* La3ScIn2 [P-3m1]: DFT-PBE DOS near EF (about ±0.2 eV) 1.473 states/eV per atom
* Ta2BP [R-3m]: DFT-PBE DOS near EF (about ±0.2 eV) 0.372 states/eV per atom, mean Fermi velocity ⟨vF⟩ 4.531 10⁵ m/s
* WMo2SnTe8 [Pm], isolated sheet, 1 layer: DFT (LDA) DOS near EF (about ±0.2 eV) 0.453 states/eV per atom
* (110) IrNi2Cu surface [Pmmm], 4.2 Å film: DFT-PBE DOS near EF (about ±0.2 eV) 1.399 states/eV per atom, spin polarization ratio near the Fermi energy -28.26 %, maximum spin magnetic moment on a single atom 0.662 μB